Relaxed structures from a DFT study of these cases:
- solid Mn(hfac)2(H2O)2; molecular crystal, an ordered model of a disordered crystal
- gaseous Mn(hfac)2(H2O)2; an ordered model of a disordered crystal

They can include metastable forms, forms that only their symmetry keeps from distorting, and reference structures, such as a clean host or a free molecule. Many lattices were held, and may come from another functional.

The crystal (MnC10H6O6F12, net moment 10 μB), relaxed in rev-vdW-DF2 with the lattice free:
{"group": "C2/c", "cell": {"a": 21.609, "b": 8.003, "c": 9.598, "beta": 95.35}, "sites": [["C", "8f", 0.1024, 0.2105, 0.912], ["C", "8f", 0.1195, 0.0939, 0.0378], ["C", "8f", 0.137, 0.3534, 0.7074], ["C", "8f", 0.1491, 0.2548, 0.8268], ["C", "8f", 0.1915, 0.4072, 0.6252], ["F", "8f", 0.09, 0.056, 0.5153], ["F", "8f", 0.0999, 0.1595, 0.1572], ["F", "8f", 0.1778, 0.3782, 0.4859], ["F", "8f", 0.1813, 0.062, 0.0616], ["F", "8f", 0.2011, 0.4243, 0.1409], ["F", "8f", 0.2457, 0.3296, 0.6664], ["H", "8f", 0.0008, 0.2949, 0.0776], ["H", "8f", 0.0594, 0.3919, 0.4732], ["H", "8f", 0.1964, 0.2126, 0.8554], ["Mn", "4e", 0, 0.4307, 0.75], ["O", "8f", 0.031, 0.3682, 0.3884], ["O", "8f", 0.0456, 0.2537, 0.899], ["O", "8f", 0.0846, 0.4096, 0.6553]]}

A free molecule (10 C, 12 F, 6 H, 1 Mn and 6 O atoms, net moment 5 μB), relaxed in rev-vdW-DF2:
35
pbc="F F F"
H -1.617 -3.303 1.125
H 1.824 1.196 -3.16
H -2.588 2.097 1.189
H -1.509 3.141 0.752
H 2.155 1.838 2.314
H 1.176 0.975 3.184
F -3.723 -1.496 -1.321
F -2.754 -3.428 -0.932
F -1.793 -1.968 -2.264
F -0.824 -2.208 4.565
F 1.061 -2.668 3.534
F -0.706 -3.934 3.211
F 1.11 4.61 -2.135
F 0.933 3.265 -3.862
F -0.839 3.737 -2.652
F 2.866 -0.924 -3.223
F 1.798 -2.227 -1.812
F 3.709 -1.308 -1.232
O -1.596 -0.191 -0.081
O -0.339 -0.504 2.418
O 0.311 2.469 -0.469
O 1.486 -0.051 -0.082
C -1.388 -2.242 1.143
C 1.499 1.205 -2.124
C -1.781 -1.441 0.061
C -0.697 -1.712 2.239
C 0.781 2.304 -1.643
C 1.788 0.1 -1.307
O -1.69 2.422 1.39
O 1.214 1.699 2.525
C -2.519 -2.1 -1.12
C -0.294 -2.651 3.39
C 0.498 3.481 -2.593
C 2.547 -1.096 -1.91
Mn -0.099 0.911 0.883

A free molecule (10 C, 12 F, 6 H, 1 Mn and 6 O atoms, net moment 5 μB), relaxed in rev-vdW-DF2:
35
pbc="F F F"
H 2.96 -0.158 2.224
H -0.935 -2.012 -2.981
H -2.621 0.878 2.599
H -3.368 0.595 1.244
H -0.724 3.218 -1.221
H -0.461 3.559 0.281
F 1.488 -2.869 0.25
F 0.819 -3.175 2.321
F 2.869 -2.496 1.92
F 2.131 3.201 3.441
F 2.697 3.425 1.33
F 3.798 2.028 2.622
F -4.484 -1.223 -2.108
F -3.141 -2.837 -2.754
F -3.606 -2.582 -0.621
F 1.314 -1.798 -3.676
F 2.468 -0.818 -2.084
F 1.712 0.361 -3.778
O -0.156 -0.797 1.21
O 0.399 1.906 1.645
O -2.407 -0.023 -0.74
O 0.232 0.684 -1.394
C 1.94 0.096 1.951
C -0.992 -1.166 -2.302
C 1.058 -0.925 1.562
C 1.546 1.437 1.953
C -2.174 -0.946 -1.587
C 0.131 -0.342 -2.141
O -2.692 1.161 1.669
O -1.082 3.101 -0.321
C 1.573 -2.376 1.518
C 2.563 2.52 2.343
C -3.355 -1.912 -1.782
C 1.414 -0.665 -2.929
Mn -0.913 0.955 0.337
